Computed values

- β-gallium oxide (C2/m, #12), complex formed by Mg on the Ga site and Ge on the Ga site, ground-state configuration in each charge state: HSEsol (remark: the supercell may bias an open shell's anisotropy; not checked against measurements) lowest eigenvalue of the elastic dipole tensor in charge state +1, with the Fermi level at the VBM (positive for lattice expansion) -1.4 eV, intermediate principal component of the defect elastic dipole in charge state +1, Fermi energy at the valence-band maximum, positive for a defect that expands the host 4.7 eV, maximum principal elastic dipole, charge +1, E_F − E_VBM = 0 (positive for expansion) 7.0 eV
- α-cristobalite SiO2(101) with 4.9 single silanols per nm², band of the O-H stretch of weakly hydrogen-bonded OH bonded to Si (the higher in wavenumber of 2 such; one mode per cell) at the reacting site after the step O-SiMe3* + BCl3 → O-BCl2* + SiMe3Cl (earlier: SiMe3(NMe2) binds at O-H and loses NMe2 as HNMe2), 1.6 nm² cell: rev-vdW-DF2 (remark: such values missed their lab check in r2SCAN+rVV10; the product may have lower forms) vibrational frequency in the harmonic approximation 3688 1/cm
- defective SrHfO₃ in the perovskite structure with 1 O vacancy and 1 Hf-site Zn per 8 f.u., lowest-energy configuration found, zero stress, space group P1, pseudocubic axes with a ≤ b ≤ c: PBEsol on r2SCAN+rVV10 geometries (remark: this method missed its lab check) ion-clamped dielectric constant in the a direction 4.37, ion-clamped dielectric constant along b 4.40, ε^∞_cc 4.42
- gas-phase dissociation PtMe2(PMe3)⁻ → PtMe2⁻ + PMe3: ωB97M-V//ωB97X-D3(BJ) (remark: not checked against measurements) ΔE_diss(0 K) 1.16 eV
- amorphous 1:4:1 indium-gallium-zinc oxide, O atom (bonded to 1 Ga and 2 Zn; 2.66 Å from the defect) at an O vacancy holding one H (charge -1; as H on metal; the missing O was bonded to 2 Ga and 1 Zn; nearest metals Ga at 1.5 Å, Ga at 1.5 Å, Zn at 2.1 Å, Zn at 3.5 Å and Zn at 3.6 Å): HSE06 on r2SCAN geometries (remark: such values missed their lab check; a learned potential made the glass; metals trap two of the electrons, and in HSE06 such forms are almost never as stable as charge +1) nuclear quadrupole coupling constant C_Q of ¹⁷O 3.22 MHz
- CuAu-ordered GaAlAs2 (P-4m2), Nb on Al's site, an ordered alloy: DD-RSH-CAM zero-phonon transition energy for electron capture by the q = +1 defect 1.50 eV, structural relaxation energy after a defect of charge +1 captures an electron 0.13 eV, average vibrational quantum for electron capture by a centre of charge +1 31 meV, lower-bound Huang-Rhys factor for capture of an electron by the defect with charge +1 4.1, classical energy barrier to non-radiative electron capture by the defect in charge state +1 3.72 eV, vertical emission energy for radiative electron capture by the +1 state 1.37 eV
- the reaction MoO(CH2CHCH2)* → MoO* + CH2CHCH2* on Mo(111): optB88-vdW//rev-vdW-DF2 (remark: this method puts whole depositions too far uphill) energy change of the surface reaction, each species adsorbed on its own 0.13 eV
- W on Hf's site near the interface of amorphous HfO2 on monolayer WS2, 2.3 Å into the amorphous HfO2 from interface 1, at a site bonded to 6 O, Fermi level at the VBM of monolayer WS2, against bcc W and hcp Hf: HSE06+D3(BJ) (remark: one site in one model; not converged with the cell's size; a hybrid's energy for a metal is a doubtful reference; not checked against measurements) E^f (q = +2) 1.49 eV
- clean (0001) surface of cobalt, surface Co atom (bonded to 9 Co, and to Zn of the adsorbate; level with the adsorbate-free surface's top heavy atom; one of 3 alike) beside reacted ZnMe2 (split into CH3Zn (on Co) and CH3 (on Co)), surface coverage 1.19 nm⁻²: r2SCAN ΔSCF on r2SCAN+rVV10 geometries (remark: its lab check passed, but had no case like this; other products may be lower; about the mean of a spin-split line) Co 2p3/2 core-level shift with respect to the substrate line -0.04 eV, Co 2p3/2 XPS shift due to initial-state effects, measured from the substrate's own peak -0.08 eV, final-state contribution to the Co 2p3/2 core-level shift relative to the substrate peak 0.04 eV
- dissociation of adsorbed Hf(NH₃)I₄ into adsorbed Hf(NH₃)I₃ and I on the Hf/N-terminated HfN(100) surface: optB88-vdW//rev-vdW-DF2 (remark: this method puts whole depositions too far uphill) energy change of the surface reaction, each species adsorbed on its own 0.35 eV
- glassy InGaZnO₄, In atom (neighbours O at 2.06, 2.22, 2.31 and 2.41 Å; H at 1.88 Å; nearest metal Ga at 3.28 Å; 1.77 Å from the defect) at an O vacancy with one H 2.9 Å away (charge 0; as H on metal; the missing O was bonded to 3 In and 1 Ga; the metals nearest to the vacant site are In at 1.8 Å, In at 2.2 Å, Ga at 2.2 Å, In at 3.4 Å and In at 3.6 Å): LAK on r2SCAN geometries (remark: not checked against measurements; a learned potential made the glass; it may ionize in a larger cell; the isotropic part lacks core polarization; this form is never the stable one in HSE06) isotropic ¹¹⁵In HFCC 1391 MHz, principal ¹¹⁵In hyperfine coupling constant of least magnitude 1333 MHz, intermediate-magnitude principal value of the ¹¹⁵In hyperfine tensor 1335 MHz, principal hyperfine parameter A_ii of ¹¹⁵In (largest in magnitude) 1505 MHz
- Mo(NH₂)(CO)₅_ads → Mo(NH₂)(CO)₄_ads + CO_ads on Mo₂N(001) (β phase, Mo/N surface termination): harmonic transition-state theory on RPBE//rev-vdW-DF2 (remark: only an estimate, as no saddle converged) log10(k_1/s⁻¹), forward step, T = 200 °C 11.7, log10(k_1/s⁻¹), forward step, T = 300 °C 11.9, log10(k_1/s⁻¹), forward step, T = 400 °C 12.0
- polar orthorhombic Hf₀.₅Zr₀.₅O₂ (space group 29) with cation-site Mg at 6.25% and compensating O vacancies on 3.12% of the O sublattice, on a (111) polar-phase template at 0% epitaxial strain, in its own energetically favored orientation, one Hf₁₅Zr₁₅Mg₂O₆₂ quasirandom configuration: DFT (r2SCAN) (remark: not checked against measurements) energy relative to the polar orthorhombic Pca2_1 film 0.0 meV per formula unit
- the reaction AlClF* → AlCl* + F* on Al-terminated D023-ZrAl3(110): RPBE//rev-vdW-DF2 forward activation barrier from the adsorbed reactant 0.47 eV
- monoclinic zirconia (P2₁/c, #14), Ru on the Zr site, charge 0, spin 1, about C1 symmetry, nucleus: Zr with 7 O at 2.05 to 2.26 Å, 3.17 Å from the atom with the most spin: PBEsol on HSE06 geometries (remark: not checked against measurements) quadrupole interaction constant eQV_zz/h for zirconium-91 -21.9 MHz
- amorphous In-Ga-Zn oxide (In:Ga:Zn = 2:1:2), O atom (of a hydroxyl; neighbours Zn at 2.07 Å (which has 4 O), In at 2.27 Å (6 O), In at 2.37 Å (6 O); H at 0.970 Å; 0.97 Å from the defect) at interstitial H (charge +1; as a hydroxyl; nearest metals Zn at 2.4 Å, In at 2.7 Å, In at 2.7 Å, In at 2.8 Å and Zn at 2.9 Å): r2SCAN ΔSCF (remark: a learned potential made the glass; without the cell's charged background, about 0.2 eV higher per unit of positive charge) O 1s binding energy relative to the average for oxygen in the defect-free film 1.62 eV